Calculated properties

According to PBEsol, AlLiPtTi [F-43m, cubic] has a Poisson's ratio (Hill average) of 0.247, a longitudinal speed of sound in a polycrystal of 5.700 km/s, a transverse speed of sound in a polycrystal of 3.304 km/s and an elastic Debye temperature of 452.4 K. According to rVV10, MoNNb [P4/nmm, tetragonal] has a density of states within about 0.2 eV of the Fermi level of 0.330 states/eV per atom. At the vdW-DF3-opt2 level, CuInNi2 [P4/mmm, tetragonal] shows a lowest optical phonon at the zone centre (negative if imaginary) of 120.0 cm⁻¹. According to LDA, CaCuGe2Ru [I-4m2, tetragonal] has an energy of formation of -0.42 eV/atom.